CoPdGe (space group P-62m) by PBE → volume 13.8 Å^3/atom